Calculated properties

transition-state theory on HSE06-D3(BJ)//r2SCAN+rVV10 (no better than guessing on published processes) predicts that the initial uptake of (1,3-cyclohexadiene)(p-cymene)ruthenium with no inhibitor on WO3 (amorphous, OH: 4.1 nm⁻², W native oxide model) vs SiO2 (amorphous, OH: 4.1 nm⁻²) (gas-phase precursor at a pressure of 10 Pa) (remark: r2SCAN+rVV10 missed its lab check on sticking probabilities; first steps on ideal surfaces, not a film's selectivity; one patch of a glass that a learned potential made; the limits are for a further step that takes 1 s or no time; the slab has a lower form; this approach missed its lab check on selectivity; uptake on SiO2 may be too low; uptake on oxidised W may be too low) has a lower limit of log10(uptake rate on oxidized W / uptake rate on SiO2) at 150 °C of -13.4, a lower limit of log10(uptake rate on oxidized W / uptake rate on SiO2) at 250 °C of -10.5, a lower limit of log10(uptake rate on oxidized W / uptake rate on SiO2) at 350 °C of -8.5, an upper end of the estimated range of log10 of the oxidized W to SiO2 uptake rate ratio at 150 °C of 0.2, an upper end of the estimated range of log10 of the oxidized W to SiO2 uptake rate ratio at 250 °C of 3.0 and an upper end of the estimated range of log10 of the oxidized W to SiO2 uptake rate ratio at 350 °C of 5.0.